- ceria (CeO2) in Fm-3m, cubic, v(O) center, charge state +2: r2SCAN (remark: such values missed their lab check, which had only other elements) initial-state Ce 3d binding-energy shift from the perfect crystal (mean over 4 atoms 2.5 Å from the defect's centre) 0.13 eV, initial-state Ce 3d binding-energy shift from the perfect crystal (mean over 8 atoms 4.5 Å from the defect's centre) 0.29 eV